{"formula": "ScHf3N4", "sg": "Pm-3m, no. 221", "xc": "anisotropic Eliashberg theory in r²SCAN", "superconducting transition temperature from anisotropic Eliashberg theory with the r2SCAN functional [K]": 5.6}
{"formula": "Ti4TaS5", "sg": "P-6m2, no. 187", "xc": "anisotropic Eliashberg theory in r²SCAN", "superconducting transition temperature from anisotropic Eliashberg theory with the r2SCAN functional [K]": 0.0}
{"formula": "LuMoC2", "sg": "P63/mmc", "xc": "anisotropic Eliashberg theory in r²SCAN", "superconducting transition temperature from anisotropic Eliashberg theory with the r2SCAN functional [K]": 25.0}
{"formula": "WRhPt", "sg": "Imm2, no. 44", "xc": "anisotropic Eliashberg theory in r²SCAN", "superconducting transition temperature from anisotropic Eliashberg theory with the r2SCAN functional [K]": 0.6}
{"formula": "Zr3Nb2Ir3", "sg": "P6_3/mcm, no. 193", "xc": "anisotropic Eliashberg theory in r²SCAN", "superconducting transition temperature from anisotropic Eliashberg theory with the r2SCAN functional [K]": 1.7}
{"formula": "WRe", "sg": "P4_2/mmc, no. 131", "xc": "anisotropic Eliashberg theory in r²SCAN", "superconducting transition temperature from anisotropic Eliashberg theory with the r2SCAN functional [K]": 15.5, "experiment": "WRe (tetragonal, P42/mnm): superconducting temperature = 5.2 K"}